substrate-free HfO2 film with a thickness of 6 cation layers, cut parallel to the (001) plane of the polar Pca21 crystal, polar axis [001], 1×2 slab with 2 OH⁻ added to the positively poled face and 2 H⁺ to the negatively poled face, 2 Hf replaced by Sm and 1 O removed per 52 Å² cell, Sm in the outermost cation layer of the negatively poled face by r2SCAN+rVV10 (remark: not checked against measurements) → solution energy (taking up bixbyite Sm2O3 and giving off monoclinic HfO2) -0.550 eV per Sm